{"compound": "reaction Ir(cod)(Cp)* → Ir(Cp)* + cod* on Ir(211) precovered with 7.7 NH per nm²", "system": "1.82 nm² cell, cod: 1,5-cyclooctadiene", "method": "harmonic transition-state theory on r²SCAN+rVV10//rev-vdW-DF2", "remark": "the same calculation in rev-vdW-DF2 missed its lab check on clean surfaces' barriers; an adsorbate's ring lies on the surface, and has nearly left its metal; DFT didn't follow the whole path; may be too fast, as any rise to the separated fragments isn't counted", "log₁₀ of the forward rate constant kf (s⁻¹) at 200 °C": -15.5, "log₁₀ of the forward rate constant kf (s⁻¹) at 300 °C": -10.0, "log₁₀ of the forward rate constant kf (s⁻¹) at 400 °C": -6.2}